First-principles data

compound, system, functional, F-N separation at the saddle point (bond broken in the reaction) [Å], lower bound on the magnitude of the transition-state imaginary frequency [1/cm]
clean m-WO3(001), "etch step NF3(g) → 2 F (each on 1 W) + NF (on 1 O) (NF3 breaking its N-F bond), 1.08 nm² cell", r2SCAN+rVV10, 2.05, 225